First-principles data

According to DFT (r2SCAN), monoclinic MgGa2GeO6 (#15) has a √⟨u²⟩ per Cartesian component for Mg at 0 K of 0.060 angstrom, a √⟨u²⟩ per Cartesian component for Ga at 0 K of 0.038 angstrom, a √⟨u²⟩ per Cartesian component for Ge at 0 K of 0.036 angstrom and a √⟨u²⟩ per Cartesian component for O at 0 K of 0.055 angstrom.
At the DFT (r2SCAN) level, orthorhombic Sc4GeTe3 (#65) shows an average self-force constant of Sc of 87 N/m, an average self-force constant of Ge of 138 N/m and an average self-force constant of Te of 105 N/m.